Au5BiS4 (space group P-1); PET-OMat-S (machine-learned potential); mean atomic volume: 24.7 Å³/atom
Ti3C2N (space group Immm); PET-OMat-S (machine-learned potential); mean atomic volume: 10.0 Å³/atom
lanthanum vanadium silicide (La2V2Si3) (space group C2/m); PET-OMat-S (machine-learned potential); mean atomic volume: 22.8 Å³/atom
C2Cl4N3P (space group Cmcm), -2% uniaxial strain parallel to [001]; r²SCAN+rVV10; mean atomic volume: 18.6 Å³/atom
Ti2Co3NiSiGe3 (space group P1), -1% uniaxial strain parallel to [100]; HSE06; mean atomic volume: 13.2 Å³/atom
hafnium niobium molybdenum carbide (Hf2Nb3MoC4) (space group P3m1); rMS-RPBEl; mean atomic volume: 13.7 Å³/atom
LaPdP (space group P63/mmc); PBEsol; mean atomic volume: 20.4 Å³/atom
Ti-Ru-Rh compound Ti3RuRh2 (space group P4/mmm); r2SCAN; mean atomic volume: 14.7 Å³/atom